First-principles data

[r2SCAN + Boltzmann transport with a constant mean free path] V2B3 (Cmcm), r2SCAN structure, axes c < a < b (remark: not checked against measurements): orbital contribution to the transverse MR ratio (3-axis avg., B·λ = 100 T·nm) = 2.1 %, orbital contribution to the transverse MR ratio (3-axis avg., B·λ = 1000 T·nm) = 46 %, orbital magnetoresistance with field parallel to current (average of three axes, B times mean free path = 100 T nm) = 1.2 %, orbital magnetoresistance with field parallel to current (average of three axes, B times mean free path = 1000 T nm) = 19 %
[HSE06 + Boltzmann transport with a constant mean free path] AlB2-type tantalum diboride, relaxed using the r2SCAN functional (remark: not checked against measurements): orbital contribution to the transverse MR ratio (3-axis avg., B·λ = 100 T·nm) = 1.2 %, orbital contribution to the transverse MR ratio (3-axis avg., B·λ = 1000 T·nm) = 25 %, orbital magnetoresistance with field parallel to current (average of three axes, B times mean free path = 100 T nm) = 0.48 %, orbital magnetoresistance with field parallel to current (average of three axes, B times mean free path = 1000 T nm) = 13 %